First-principles data

Within r2SCAN, RbLi6IrO6 (R-3m) is found to have a sizes of spin moments (with spin-orbit coupling, Ir) of 0.78 μB and a sizes of spin moments (with spin-orbit coupling, O) of 0.08 μB. Li3Y2PaTe6 (C2/m) was studied in r²SCAN+rVV10, where its sizes of spin moments (with spin-orbit coupling, Pa) equals 1.12 μB.